Calculated properties

compound; symmetry; theory; result
EuIr2Si2; I4/mmm, No. 139; r2SCAN; "depth of absorption at 30.4 nm by TDDFT 19.2 nm; depth of absorption at 58.4 nm by TDDFT 10.4 nm; reflectance at 30.4 nm by TDDFT 1.37 %; reflectance at 58.4 nm by TDDFT 10.6 %"
CaV4S8; Cm, No. 8; r2SCAN; "depth of absorption at 30.4 nm by TDDFT 60.6 nm; depth of absorption at 58.4 nm by TDDFT 12.5 nm; reflectance at 30.4 nm by TDDFT 0.21 %; reflectance at 58.4 nm by TDDFT 14.0 %"
Ca4ZnFe3Si8O24; P2, No. 3; r2SCAN; "depth of absorption at 30.4 nm by TDDFT 15.2 nm; depth of absorption at 58.4 nm by TDDFT 7.0 nm; reflectance at 30.4 nm by TDDFT 1.76 %; reflectance at 58.4 nm by TDDFT 12.7 %"
LiIrAl2; Fm-3m, No. 225; r2SCAN; "depth of absorption at 30.4 nm by TDDFT 27.0 nm; depth of absorption at 58.4 nm by TDDFT 21.9 nm; reflectance at 30.4 nm by TDDFT 0.59 %; reflectance at 58.4 nm by TDDFT 8.5 %"
NbV2P; Cmcm, No. 63; r2SCAN; "depth of absorption at 30.4 nm by TDDFT 11.7 nm; depth of absorption at 58.4 nm by TDDFT 10.1 nm; reflectance at 30.4 nm by TDDFT 1.12 %; reflectance at 58.4 nm by TDDFT 32.4 %"
ScB6; Pm-3m; r2SCAN; "depth of absorption at 30.4 nm by TDDFT 12.6 nm; depth of absorption at 58.4 nm by TDDFT 11.6 nm; reflectance at 30.4 nm by TDDFT 3.43 %; reflectance at 58.4 nm by TDDFT 14.4 %"
Ti5Si3C; P63/mcm, No. 193; r2SCAN; "depth of absorption at 30.4 nm by TDDFT 11.3 nm; depth of absorption at 58.4 nm by TDDFT 24.5 nm; reflectance at 30.4 nm by TDDFT 1.13 %; reflectance at 58.4 nm by TDDFT 12.2 %"
Cs2ReCl6; Fm-3m, No. 225; r2SCAN; "depth of absorption at 30.4 nm by TDDFT 131.1 nm; depth of absorption at 58.4 nm by TDDFT 8.7 nm; reflectance at 30.4 nm by TDDFT 0.37 %; reflectance at 58.4 nm by TDDFT 14.0 %; depth of absorption at 30.4 nm over that at 58.4 nm 15.1"
Zn2Al2S5; P21, No. 4; r2SCAN; "depth of absorption at 30.4 nm by TDDFT 99.3 nm; depth of absorption at 58.4 nm by TDDFT 21.4 nm; reflectance at 30.4 nm by TDDFT 0.19 %; reflectance at 58.4 nm by TDDFT 7.3 %"
Cr3IrN; Pm-3m, No. 221; r2SCAN; "depth of absorption at 30.4 nm by TDDFT 21.1 nm; depth of absorption at 58.4 nm by TDDFT 5.1 nm; reflectance at 30.4 nm by TDDFT 0.58 %; reflectance at 58.4 nm by TDDFT 26.0 %"
SrVS3; Cmc21, No. 36; r2SCAN; "depth of absorption at 30.4 nm by TDDFT 59.1 nm; depth of absorption at 58.4 nm by TDDFT 15.4 nm; reflectance at 30.4 nm by TDDFT 0.35 %; reflectance at 58.4 nm by TDDFT 5.5 %"
MnSi2; P4/mmm, No. 123; r2SCAN; "depth of absorption at 30.4 nm by TDDFT 59.0 nm; depth of absorption at 58.4 nm by TDDFT 15.9 nm; reflectance at 30.4 nm by TDDFT 0.37 %; reflectance at 58.4 nm by TDDFT 25.5 %"
TiNbC2; R-3m; r2SCAN; "depth of absorption at 30.4 nm by TDDFT 10.4 nm; depth of absorption at 58.4 nm by TDDFT 6.2 nm; reflectance at 30.4 nm by TDDFT 1.32 %; reflectance at 58.4 nm by TDDFT 31.1 %"
TiMoN2; P63/mmc, No. 194; r2SCAN; "depth of absorption at 30.4 nm by TDDFT 9.7 nm; depth of absorption at 58.4 nm by TDDFT 4.9 nm; reflectance at 30.4 nm by TDDFT 1.59 %; reflectance at 58.4 nm by TDDFT 26.3 %"
Rb2TcBr6; Fm-3m; r2SCAN; "depth of absorption at 30.4 nm by TDDFT 47.9 nm; depth of absorption at 58.4 nm by TDDFT 10.4 nm; reflectance at 30.4 nm by TDDFT 0.42 %; reflectance at 58.4 nm by TDDFT 8.6 %; depth of absorption at 30.4 nm over that at 58.4 nm 4.6"
Pd5SnP; P4/mmm, No. 123; r2SCAN; "depth of absorption at 30.4 nm by TDDFT 9.7 nm; depth of absorption at 58.4 nm by TDDFT 8.2 nm; reflectance at 30.4 nm by TDDFT 1.99 %; reflectance at 58.4 nm by TDDFT 11.7 %"
Al3BP4; P-43m, No. 215; r2SCAN; "depth of absorption at 30.4 nm by TDDFT 280.6 nm; depth of absorption at 58.4 nm by TDDFT 40.9 nm; reflectance at 30.4 nm by TDDFT 0.20 %; reflectance at 58.4 nm by TDDFT 7.8 %"
MnPtAl; P63/mmc, No. 194; r2SCAN; "depth of absorption at 30.4 nm by TDDFT 16.5 nm; depth of absorption at 58.4 nm by TDDFT 9.8 nm; reflectance at 30.4 nm by TDDFT 0.93 %; reflectance at 58.4 nm by TDDFT 11.4 %"
AgIn5S8; F-43m, No. 216; r2SCAN; "depth of absorption at 30.4 nm by TDDFT 33.0 nm; depth of absorption at 58.4 nm by TDDFT 15.4 nm; reflectance at 30.4 nm by TDDFT 0.19 %; reflectance at 58.4 nm by TDDFT 5.1 %"